{"compound": "clean W(110) single-crystal surface", "system": "ordered monolayer of the alkyne C6H10 (R-C≡CH → RCC* + ½ H2, R = butyl), 3.54 molecules per nm², 1 per cell", "method": "rev-vdW-DF2", "remark": "this kind of calculation missed its lab check; such tilts were far too large", "chain tilt with respect to the substrate normal [deg]": 49}
{"compound": "clean Cu(100) single-crystal surface", "system": "ordered monolayer of the phosphonic acid C4H11O3P (R-PO(OH)2 → RPO3H* + ½ H2, R = butyl), 3.94 molecules per nm², 1 per cell", "method": "rev-vdW-DF2", "remark": "this kind of calculation missed its lab check; such tilts were far too large", "chain tilt with respect to the substrate normal [deg]": 48}
{"compound": "pristine α-Al2O3(0001)", "system": "ordered monolayer of the alcohol C18H38O (R-OH → RO* + H*, R = octadecyl, H* on a surface anion), 5.11 molecules per nm², 1 per cell", "method": "rev-vdW-DF2", "remark": "this kind of calculation missed its lab check; such tilts were far too large", "chain tilt with respect to the substrate normal [deg]": 30}
{"compound": "clean Mo(110) single-crystal surface", "system": "ordered monolayer of the thiol C11H24OS (R-SH → RS* + ½ H2, R = 11-hydroxyundecyl), 3.58 molecules per nm², 1 per cell", "method": "rev-vdW-DF2", "remark": "this kind of calculation missed its lab check; such tilts were far too large", "chain tilt with respect to the substrate normal [deg]": 50}
{"compound": "bare monoclinic HfO2(001)", "system": "ordered monolayer of the thiol C10H5F17S (R-SH → RS* + H*, R = 1H,1H,2H,2H-perfluorodecyl, H* on a surface anion), 1.9 molecules per nm², 1 per cell", "method": "rev-vdW-DF2", "remark": "this kind of calculation missed its lab check; such tilts were far too large", "chain tilt with respect to the substrate normal [deg]": 63}
{"compound": "clean Ag(111) single-crystal surface", "system": "ordered monolayer of the thiol C12H10S (R-SH → RS* + ½ H2, R = biphenyl-4-yl), 3.47 molecules per nm², 1 per cell", "method": "rev-vdW-DF2", "remark": "this kind of calculation missed its lab check; without the metal adatoms that real thiolates bind; such tilts were far too large", "chain tilt with respect to the substrate normal [deg]": 45}
{"compound": "clean Co(0001) single-crystal surface", "system": "ordered monolayer of the phosphonic acid C4H11O3P (R-PO(OH)2 → RPO3H* + ½ H2, R = butyl), 3.81 molecules per nm², 1 per cell", "method": "rev-vdW-DF2", "remark": "this kind of calculation missed its lab check; such tilts were far too large", "chain tilt with respect to the substrate normal [deg]": 49}
{"compound": "uncoated Cu2O(111) substrate", "system": "ordered monolayer of the thiol C12H23F3S (R-SH → RS* + H*, R = 12,12,12-trifluorododecyl, H* on a surface anion), 3.23 molecules per nm², 1 per cell", "method": "rev-vdW-DF2", "remark": "this kind of calculation missed its lab check; such tilts were far too large; a non-stoichiometric surface may be more stable; includes a rearrangement of the surface", "chain tilt with respect to the substrate normal [deg]": 51}